- Zr2MoPd in P4/mmm, no. 123: HSE06 hybrid DFT compression modulus 150 GPa
- Hf4O in Pm-3m: MACE-MPA-0 (machine-learned potential) compression modulus 142 GPa
- Hf2Mo3VC6 in P3m1: PET-OMAD-S (machine-learned potential) compression modulus 278 GPa
- Cd3Ag3Al2 in P-62m, no. 189: PET-OMAD-S (machine-learned potential) compression modulus 74 GPa
- Mg2Bi2S4IBr in Cm: PET-MAD-S 1.6 (machine-learned potential) compression modulus 36 GPa
- Sn2Sc2Se5 in P-3m1, no. 164: rVV10 compression modulus 40 GPa
- Sc6In2O in Fm-3m: DFT (PBEsol) compression modulus 83 GPa
- CaMgPtGaO6 in R3, no. 146: HSE06 hybrid DFT compression modulus 182 GPa